Computed values

crystal & case & method & remark & result \\
\hline
H interstitial near the amorphous Al$_{2}$O$_{3}$/amorphous Si$_{3}$N$_{4}$ interface & host a-Al$_{2}$O$_{3}$, depth from interface 2: 0.5 Å, bonded neighbors: 1 O at q = +1, 2 Al at q = -1 & HSE06 & one site in one model; a metastable level; the H stays a proton, with its electrons on the stack's own atoms; its depth differs with its charge; this method missed its lab check & thermodynamic transition level ε(+1/0) relative to the valence band maximum of amorphous Si$_{3}$N$_{4}$ 2.42 eV; conduction band minimum of amorphous Si$_{3}$N$_{4}$ minus the (+1/0) charge transition level 2.02 eV; thermodynamic transition level ε(+1/0) relative to the valence band maximum of amorphous Al$_{2}$O$_{3}$ 4.59 eV; conduction band minimum of amorphous Al$_{2}$O$_{3}$ minus the (+1/0) charge transition level 0.85 eV; thermodynamic transition level ε(0/-1) relative to the valence band maximum of amorphous Si$_{3}$N$_{4}$ 1.19 eV; conduction band minimum of amorphous Si$_{3}$N$_{4}$ minus the (0/-1) charge transition level 3.25 eV \\
regular Si atom (as a self-trapping site) near the interface of SiO2 on Si3N4 & d = 2.4 Å from interface 1 into a-Si$_{3}$N$_{4}$, local coordination 4 × N & HISS & one site in one model; the same calculation in HSE06 missed its lab check & thermodynamic transition level ε(0/-1) relative to the valence band maximum of amorphous Si$_{3}$N$_{4}$ 3.93 eV \\